Computed values

Ru5Rh (space group P-62m) / PBEsol / mean density of states in a window of roughly ±0.2 eV centred on E_F: 0.801 states/eV per atom / Drude plasma energy ħω_p averaged over directions: 6.739 eV / Drude ħω_p (ab-plane component): 6.389 eV / c-axis Drude plasma frequency: 7.389 eV / mean ρ_0 × λ over crystal directions: 6.207 10⁻¹⁶ Ω m² / in-plane ρ_0 × λ (⊥ c): 6.989 10⁻¹⁶ Ω m²
VN2S6 (space group R3) / r²SCAN+rVV10 / mean density of states in a window of roughly ±0.2 eV centred on E_F: 0.387 states/eV per atom
ScNbRu4 (space group F-43m), constrained to the ScNbCo4 lattice / r2SCAN / mean density of states in a window of roughly ±0.2 eV centred on E_F: 0.914 states/eV per atom
Si3CSn2 (space group Imm2) / SCAN / mean density of states in a window of roughly ±0.2 eV centred on E_F: 0.120 states/eV per atom